Simulation summary

With DFT-r2SCAN, we obtain for CuV<sub>2</sub>O<sub>6</sub> (C2/c) (remark: without LO-TO splitting) a top zone-centre optical mode of 958 1/cm.